First-principles data

* 6H-BaRuO₃, rubidium-on-barium substitution (site 1 of 2), 1 in every 6 substituted: PBEsol+DMFT largest persistent d-electron local moment in the paramagnet 1.431 μ_B, largest equal-time local magnetic moment of any d shell 2.085 μ_B
* Al2 Co2 Ni1 Pt1(110) surface (space group P4mm, No. 99), film thickness 3.9 Å: PBEsol+DMFT largest persistent d-electron local moment in the paramagnet 1.080 μ_B, largest equal-time local magnetic moment of any d shell 1.658 μ_B, effective mass enhancement 2.939
* Co6 Ni1 Si7 (space group C2/m, No. 12): PBEsol+DMFT largest persistent d-electron local moment in the paramagnet 0.264 μ_B, largest equal-time local magnetic moment of any d shell 1.309 μ_B
* TiZrCN (space group R3m): PBEsol+DMFT largest persistent d-electron local moment in the paramagnet 0.037 μ_B, largest equal-time local magnetic moment of any d shell 1.472 μ_B
* Co2Si (space group Pnma): PBEsol+DMFT largest persistent d-electron local moment in the paramagnet 0.279 μ_B, largest equal-time local magnetic moment of any d shell 1.407 μ_B
* cubic FeZrF₆: PBEsol+DMFT largest persistent d-electron local moment in the paramagnet 3.912 μ_B, largest equal-time local magnetic moment of any d shell 3.924 μ_B
* Ag1 Te8 V4 (space group I4̄m2, No. 119): PBEsol+DMFT largest persistent d-electron local moment in the paramagnet 1.630 μ_B, largest equal-time local magnetic moment of any d shell 2.387 μ_B
* Mn2IrCo2PtAl2 (space group P-4m2): PBEsol+DMFT largest persistent d-electron local moment in the paramagnet 3.584 μ_B, largest equal-time local magnetic moment of any d shell 3.741 μ_B
* Ba1 Cu1 Ir1 Rh1(112̄0) surface (space group R3m, No. 160), film thickness 4.3 Å: PBEsol+DMFT largest persistent d-electron local moment in the paramagnet 0.294 μ_B, largest equal-time local magnetic moment of any d shell 1.186 μ_B, effective mass enhancement 1.175
* Mn1 P1 Se4 (space group C2/m, No. 12), two-dimensional (2D) nanosheet, 2-layer slab: PBEsol+DMFT largest persistent d-electron local moment in the paramagnet 2.656 μ_B, largest equal-time local magnetic moment of any d shell 3.005 μ_B
* gamma-Ti3O5 (space group C2/c): PBEsol+DMFT largest persistent d-electron local moment in the paramagnet 0.430 μ_B, largest equal-time local magnetic moment of any d shell 1.337 μ_B
* Ir2 Ni8 Zn1 (space group C2/m, No. 12): PBEsol+DMFT largest persistent d-electron local moment in the paramagnet 0.197 μ_B, largest equal-time local magnetic moment of any d shell 1.040 μ_B, effective mass enhancement 1.615
* Fe2 Rb1 Te3 (space group C222₁, No. 20), cobalt-on-iron substitution, 1 in every 8 substituted: PBEsol+DMFT largest persistent d-electron local moment in the paramagnet 2.504 μ_B, largest equal-time local magnetic moment of any d shell 2.759 μ_B
* Au2 Ni1, slab model of the (001) surface, around 13 angstroms thick, outermost gold swapped out for silver: PBEsol+DMFT largest persistent d-electron local moment in the paramagnet 0.432 μ_B, largest equal-time local magnetic moment of any d shell 1.014 μ_B, effective mass enhancement 2.471
* TaMn2Co3 (space group Cmmm), (010) surface, 6.2 Å film: PBEsol+DMFT largest persistent d-electron local moment in the paramagnet 3.670 μ_B, largest equal-time local magnetic moment of any d shell 3.804 μ_B
* Mn1 Se4 Y2 (space group I4₁/amd, No. 141): PBEsol+DMFT largest persistent d-electron local moment in the paramagnet 4.828 μ_B, largest equal-time local magnetic moment of any d shell 4.846 μ_B
* Fe3 N1 Pt1 (space group R3̄m, No. 166), oxygen-on-nitrogen substitution, 1 in every 7 substituted: PBEsol+DMFT largest persistent d-electron local moment in the paramagnet 2.258 μ_B, largest equal-time local magnetic moment of any d shell 2.636 μ_B
* ordered Sr₀.₅Ca₀.₅Pd₂Sn (space group P6̄m2, No. 187): PBEsol+DMFT largest persistent d-electron local moment in the paramagnet 0.011 μ_B, largest equal-time local magnetic moment of any d shell 0.572 μ_B
* Ge1 Rh2 Si1 Sr1 (space group Cmme, No. 67), aluminum-on-silicon substitution, 1 in every 6 substituted: PBEsol+DMFT largest persistent d-electron local moment in the paramagnet 0.034 μ_B, largest equal-time local magnetic moment of any d shell 1.134 μ_B
* Co2 Ta1 (space group Fd3̄m, No. 227), scandium-on-tantalum substitution, 1 in every 8 substituted: PBEsol+DMFT largest persistent d-electron local moment in the paramagnet 0.243 μ_B, largest equal-time local magnetic moment of any d shell 1.476 μ_B
* Ca3 Cr1 N3 (space group Cmcm, No. 63): PBEsol+DMFT largest persistent d-electron local moment in the paramagnet 0.954 μ_B, largest equal-time local magnetic moment of any d shell 1.837 μ_B, effective mass enhancement 3.607
* Fe7 Ni1 (space group P4/mmm, No. 123): PBEsol+DMFT largest persistent d-electron local moment in the paramagnet 0.957 μ_B, largest equal-time local magnetic moment of any d shell 2.030 μ_B
* Hf1 S6 V1 Zr1 (space group R3, No. 146), neutral zirconium vacancy, 36-atom supercell: PBEsol+DMFT largest persistent d-electron local moment in the paramagnet 0.114 μ_B, largest equal-time local magnetic moment of any d shell 1.723 μ_B
* Al8 Co4 Ir3 Rh1 (space group P4/mmm, No. 123): PBEsol+DMFT largest persistent d-electron local moment in the paramagnet 0.265 μ_B, largest equal-time local magnetic moment of any d shell 1.359 μ_B, effective mass enhancement 1.423
* C1 N3 Ti6 V2 (space group Cm, No. 8): PBEsol+DMFT largest persistent d-electron local moment in the paramagnet 0.302 μ_B, largest equal-time local magnetic moment of any d shell 1.883 μ_B
* In1 Rh2 Ta2, slab model of the (001) surface, thickness: approx. 8 Å, indexing: ordered cell: PBEsol+DMFT largest persistent d-electron local moment in the paramagnet 0.064 μ_B, largest equal-time local magnetic moment of any d shell 1.235 μ_B, effective mass enhancement 1.034
* ordered Hf₀.₃₇₅Zr₀.₅Ti₀.₁₂₅N (space group P3m1, No. 156): PBEsol+DMFT largest persistent d-electron local moment in the paramagnet 0.062 μ_B, largest equal-time local magnetic moment of any d shell 1.396 μ_B
* B20 CoSi (space group P2₁3, No. 198): PBEsol+DMFT largest persistent d-electron local moment in the paramagnet 0.059 μ_B, largest equal-time local magnetic moment of any d shell 1.315 μ_B
* Fe5Co3B8 (space group Cm): PBEsol+DMFT largest persistent d-electron local moment in the paramagnet 0.802 μ_B, largest equal-time local magnetic moment of any d shell 1.818 μ_B, effective mass enhancement 1.857
* Ag1 Au1 Mn1 (space group I4mm, No. 107): PBEsol+DMFT largest persistent d-electron local moment in the paramagnet 3.835 μ_B, largest equal-time local magnetic moment of any d shell 3.922 μ_B
* ordered V₂Ge₀.₅Si₀.₅N (space group P6̄m2, No. 187): PBEsol+DMFT largest persistent d-electron local moment in the paramagnet 0.294 μ_B, largest equal-time local magnetic moment of any d shell 1.843 μ_B, effective mass enhancement 1.319
* Al1 Ru2 W1(110) surface (space group P4/mmm, No. 123), film thickness 4.2 Å: PBEsol+DMFT largest persistent d-electron local moment in the paramagnet 0.060 μ_B, largest equal-time local magnetic moment of any d shell 1.514 μ_B, effective mass enhancement 1.081